DFT results

H$_{3}$PO$_{4}$-mediated splitting of the Sn–O bond in the Sn(OH)$_{3}$-OSi(OH)$_{3}$ cluster model of tin silicate in aqueous media, 3 additional explicit water molecules, 1 M etchant, pathway in which the metal first binds the incoming group; r2SCAN-D4/SMD//B3LYP-D4 (remark: this method missed its lab check; the vibrations don't confirm a saddle; includes the metal's uptake of water; the metal may hold too few waters; forms with a further bridge, which can be much lower, were left out); ΔG(TS3, Sn–O cleavage) vs. separated reactants at 25 °C -27.3 kJ mol⁻¹
TiCl4 adsorbed on chlorinated monoclinic HfO2(-111), with 2.3 terminal Cl and 6.9 bridging Cl per nm², coverage 0.76 per nm², intact; RPA+rSE@PBEsol//r2SCAN+rVV10 (remark: not checked against measurements); energy of adsorption, negative when adsorption is favorable -0.39 eV
B–F bond scission of BF* to B* + F* over Ir(211); rev-vdW-DF2 (remark: the barrier may be too low, as DFT didn't follow the whole path); breaking B-F bond distance at the TS 2.38 Å; absolute value of the transition-state imaginary frequency, frozen slab 99 cm⁻¹; net QTAIM charge on the adsorbate in the transition state -0.27 e; ΔE$_{ZPE}$‡ for the forward reaction -0.03 eV
V_O with H and F added, near the amorphous Al$_{2}$O$_{3}$/amorphous InGaZnO$_{4}$ interface, 0.4 Å from interface 2 on the amorphous Al$_{2}$O$_{3}$ side; HISS (remark: one site in one model; a metastable level in HSE06; includes a wider rearrangement of the stack; the same calculation in HSE06 missed its lab check); Fermi level above the amorphous InGaZnO$_{4}$ VBM at which charge states +1 and 0 have equal formation energy 2.93 eV
gas-phase dissociative electron attachment e⁻ + Ge(OH)(OtBu) → Ge(OH) + OtBu⁻; ωB97M-V//ωB97X-D3(BJ) (remark: not checked against measurements); thermochemical reaction threshold ΔE(0 K) 2.23 eV
gaseous SnMe3Br⁻, doublet, anion of: bromotrimethyltin; ωB97X-D3(BJ); E$_{ZPE}$ 2.899 eV
4H-silicon carbide (P6$_{3}$mc), Si-site Li (LiSi), 4H structure, k site of the Si sublattice, charge state 0, 2S = 3, n$_{def}$ = 1e20 cm⁻³; HSE06 (partly with r2SCAN force constants) + T-matrix and Boltzmann transport (remark: the same calculation in r2SCAN missed its lab check; leaves out scattering by the defect's spin or reorientation; the change in the bonds probably reaches beyond the atoms calculated; from a small supercell, whose images affect the defect strongly); ⟨τ$_{ph}$-def⁻¹⟩ at 2 THz 0.72 ns⁻¹; ⟨τ$_{ph}$-def⁻¹⟩ at 3 THz 3.9 ns⁻¹; ⟨τ$_{ph}$-def⁻¹⟩ at 4 THz 14 ns⁻¹; ⟨τ$_{ph}$-def⁻¹⟩ at 6 THz 170 ns⁻¹; ⟨τ$_{ph}$-def⁻¹⟩ at 8 THz 160 ns⁻¹; ⟨τ$_{ph}$-def⁻¹⟩ at 12 THz 110 ns⁻¹
the reaction SiClF2* → SiClF* + F* on Si-terminated hexagonal MoSi2(10-11); rev-vdW-DF2; breaking F-Si bond distance at the TS 2.02 Å; absolute value of the transition-state imaginary frequency, frozen slab 84 cm⁻¹; net QTAIM charge on the adsorbate in the transition state -0.70 e; ΔE$_{ZPE}$‡ for the forward reaction -0.02 eV
AlH$_{3}$Cl* + WCl$_{4}$* → WHCl$_{4}$* + AlH$_{2}$Cl* on W(110); harmonic transition-state theory on optB88-vdW//rev-vdW-DF2 (remark: the same calculation in rev-vdW-DF2 missed its lab check on barriers; only an estimate, as no saddle converged); log10 of the forward rate constant in site⁻¹ s⁻¹ at 200 °C and unit coverages 4.9; log10 of the forward rate constant in site⁻¹ s⁻¹ at 300 °C and unit coverages 6.3; log10 of the forward rate constant in site⁻¹ s⁻¹ at 400 °C and unit coverages 7.3; log10 of the reverse rate constant in s⁻¹ at 300 °C, per site at unit coverages 6.8
β-gallium(III) oxide, O-site C (CO), charge state +3, total spin 1/2, O site with CN = 3 (avg. O–Ga 1.91 Å), point group ≈ C1; HSE06 (remark: this charge is never the stable one); sum of C atomic spin populations 0.65 electrons; sum of Ga atomic spin populations 0.09 electrons; sum of O atomic spin populations 0.26 electrons
amorphous multicomponent oxide with In, Ga and Zn cations in a mole ratio of 5:1:3, Zn atom (bonded to 4 O; 3.24 Å from the defect) at an O vacancy (charge 0; the missing O was bonded to 1 Ga and 2 Zn; nearest metals Ga at 1.6 Å, Zn at 1.7 Å, Zn at 1.7 Å, Zn at 3.0 Å and Zn at 3.2 Å); r2SCAN (remark: not checked against measurements; a learned potential made the glass; with the core hole its sign may differ); Zn 1s BE shift (initial state only) vs. mean Zn BE of the defect-free film 0.38 eV; initial-state Zn 1s core-level binding energy shift relative to the same atom in the defect-free structure -0.03 eV
amorphous InGaZnO4 of low density (5.53 g/cm³), Zn atom (bonded to 4 O; 2.81 Å from the defect) at interstitial H (charge +1; as a hydroxyl; nearest metals Zn at 2.3 Å, Ga at 2.5 Å, In at 2.6 Å, Zn at 2.8 Å and In at 2.9 Å); r2SCAN (remark: such values missed their lab check; a learned potential made the glass); ⁶⁷Zn C_Q -11.5 MHz; quadrupolar asymmetry parameter η$_{Q}$ 0.78
gaseous WCp, name: (cyclopentadienyl)tungsten; ωB97M-V//ωB97X-D3(BJ) (remark: not checked against measurements; a ground state's spin is unsure; a structure keeps a stray imaginary mode; the ion may have a lower form); first adiabatic ionization energy 6.20 eV
gas-phase dissociative ionization e⁻ + Cu(OMe)2 → Cu(OMe) + OCH3⁺ (rearranged) + 2 e⁻; B2GP-PLYP-D3(BJ)//ωB97X-D3(BJ) (remark: not checked against measurements; the double hybrid and the other functionals disagree); thermochemical reaction threshold ΔE(0 K) 9.00 eV
single Cl atom adsorbed on the bare (001) surface of W$_{2}$N in the tetragonal β-Mo$_{2}$N structure; rev-vdW-DF2 (remark: the same calculation in r2SCAN+rVV10 missed its lab check on barriers; the surface is metastable, as it has a lower form); lowest hopping diffusion barrier 0.141 eV
[Mn(OH)$_{3}$(H$_{2}$O)$_{3}$]⁰(aq), octahedrally coordinated, four unpaired electrons, S = 2; B3LYP-D4/C-PCM with no outer waters; distance from the most positive H to its bonded O atom 0.972 Å; vibrational ZPE 289.7 kJ mol⁻¹; co-ordination number of the manganese centre 6